Calculated properties

Formula; Symmetry; System; Functional; Result
SrMgPdZn; R3m; -; HSE06; "average DOS within approximately ±0.2 eV of the Fermi level 0.450 states/eV per atom; mean Fermi velocity ⟨v_F⟩ 7.219 10⁵ m/s"
cubic ordered Sc₀.₇₅Al₀.₂₅N; Pm3̄m; uniaxial strain ∥ [001]: -2.25%; B3LYP; calculated min. direct gap 1.801 eV
rhombohedral Al2 B2 O7 Sr1; R32; -; HSE06; calculated band gap E_g 6.41 eV
tetragonal Al1 Pd5; P4/mmm; -; LDA; enthalpy of formation -0.39 eV per atom